First-principles data

* Zn7Al [C2/m]: DFT (r2SCAN) lattice constant a 5.486 Å, lattice constant b 5.486 Å, lattice constant c 8.224 Å
* MoTaN [P4/nmm], Se substitutional on N (Se_N), x_Se = 6.25%: DFT (r2SCAN) lattice constant a 3.106 Å, lattice constant c 7.877 Å, mean distance from the doped site to its 6 nearest neighbours 2.448 Å, change in volume per atom 2.713 %
* AlTi4N3 [P63/mmc], Cr substitutional on Al (Cr_Al), x_Cr = 25%: DFT (r2SCAN) lattice constant a 2.978 Å, lattice constant c 23.43 Å, mean distance from the doped site to its 12 nearest neighbours 2.899 Å, change in volume per atom -0.033 %
* PdPt4V5 [P4/mmm]: DFT (r2SCAN) lattice constant a 2.683 Å, lattice constant c 19.46 Å
* Nb2MgS4 [Pnnm]: DFT (r2SCAN) lattice constant a 5.803 Å, lattice constant b 12.90 Å, lattice constant c 3.386 Å
* BiIn3Mg12 [P4/mmm], Cu substitutional on Mg (Cu_Mg) (site 1 of 5), 1 out of 24: DFT (r2SCAN) lattice constant a 4.480 Å, lattice constant c 17.69 Å, mean distance from the doped site to its 12 nearest neighbours 3.043 Å, change in volume per atom -1.833 %
* Ti3GeN [Cmcm]: DFT (r2SCAN) lattice constant a 3.171 Å, lattice constant b 10.45 Å, lattice constant c 8.067 Å
* Ga3AuTi4 [P4/mmm], Ge substitutional on Ga (Ge_Ga) (site 2 of 2), 1 out of 12: DFT (r2SCAN) lattice constant a 2.817 Å, lattice constant c 15.84 Å, mean distance from the doped site to its 12 nearest neighbours 2.789 Å, change in volume per atom -0.036 %
* YRh4Ge2 [P42/mnm]: DFT (r2SCAN) lattice constant a 7.661 Å, lattice constant c 3.845 Å, density 9.503 g/cm³, mean distance to the nearest neighbour 2.537 Å, shortest distance between two atoms 2.467 Å
* MoPt5 [Cmmm]: DFT (r2SCAN) lattice constant a 3.907 Å, lattice constant b 11.88 Å, lattice constant c 3.955 Å, density 19.38 g/cm³, mean distance to the nearest neighbour 2.734 Å, shortest distance between two atoms 2.718 Å
* La2AsBi [R-3m], Sn substituting for Bi, 1 in 7: DFT (r2SCAN) lattice constant a 4.514 Å, lattice constant c 22.50 Å, mean distance from the doped site to its 6 nearest neighbours 3.285 Å, change in volume per atom -0.289 %
* GaInAsSb [Pmn21]: DFT (r2SCAN) lattice constant a 4.310 Å, lattice constant b 8.718 Å, lattice constant c 6.073 Å
* Sc4GaC2Sb [P-6m2]: DFT (r2SCAN) lattice constant a 3.366 Å, lattice constant c 14.36 Å, density 4.659 g/cm³, mean distance to the nearest neighbour 2.480 Å, shortest distance between two atoms 2.264 Å
* Ga4CoRuSc3 [P3], Al substitutional on Ga (Al_Ga) (4-fold site), 1 out of 12: DFT (r2SCAN) lattice constant a 7.242 Å, lattice constant c 3.237 Å, mean distance from the doped site to its 4 nearest neighbours 2.601 Å, change in volume per atom 0.192 %
* KNiRhCl6 [P312]: DFT (PBEsol) lattice constant a 6.069 Å, lattice constant c 7.016 Å
* CrRh4Ga3 [R-3m]: DFT (r2SCAN) lattice constant a 4.262 Å, lattice constant c 20.75 Å